r2SCAN+rVV10 predicts that O-deficient, Mn-doped monoclinic Hf0.5Zr0.5O2 (P21/c), 6.25% of cation sites holding Mn and 3.12% of O sites empty for charge neutrality (stress-free, one quasi-random Hf15Zr15Mn2O62 cell) has a mean Born effective charge of Mn of 2.42 e, a mean Born effective charge of Hf of 5.13 e, a mean Born effective charge of Zr of 5.21 e and a mean Born effective charge of O of -2.58 e.